First-principles data

r2SCAN meta-GGA run on bixbyite indium oxide, nearest-neighbor Zn(In)–W(In) pair, charge state +2, at the In site coordinated by 6 O at 2.13–2.23 Å (remark: such values missed their lab check, which had only other elements) finished: initial-state In 3d core-level binding energy shift relative to the pristine crystal for an atom 2.9 Å from the defect center = 0.86 eV, initial-state In 3d core-level binding energy shift relative to the pristine crystal for an atom 3.1 Å from the defect center = 0.73 eV, initial-state In 3d core-level binding energy shift relative to the pristine crystal for an atom 3.8 Å from the defect center = 0.49 eV, initial-state In 3d core-level binding energy shift relative to the pristine crystal for an atom 4.3 Å from the defect center = 0.41 eV, initial-state In 3d core-level binding energy shift relative to the pristine crystal for an atom 4.9 Å from the defect center = 0.86 eV